{"formula": "wurtzite Al0.67Sc0.33N with 8.33% La on the cation sublattice", "case": "(0001) layer, -2% biaxial strain, one quasi-random Al28Sc16La4N48 structure, lowest polarization-inversion path found with no constraint on the path, 48 formula units", "xc": "r²SCAN", "remark": "not checked against measurements", "switching barrier [meV per formula unit]": 57.2}